Computed values

optPBE-vdW predicts that the (101) surface of Ir2AuZn3 (P4/mmm, #123) (film 11.6 angstroms in thickness) has an electronic DOS in a window of about ±0.2 eV centered on the Fermi energy of 0.449 states/eV per atom.
DFT-LDA predicts that CaLaRh2Sn4 (P-1) has a computed bandgap energy of 0.0 eV.
HSE gives a neutral N vacancy defect (v(N)) (site 6 of 6) in InAl5N6 (P3m1, #156) (48-site supercell) a computed energy gap between occupied and unoccupied states of 0.000 eV.
vdW-DF2 gives Cl substituting for Se (site 2 of 3) in V2Sn2S5Se3 (Pm) (1 in 6) a total spin magnetic moment of the cell of 4.396 μ_B and a largest single-site spin moment (m_max) of 1.329 μ_B.